The (110) surface of Cd3HgS4 (Pmn21) (10.8 Å film) was studied in PET-OMAD-S (machine-learned potential), where its γ<sub>surf</sub> equals 0.3 J m⁻².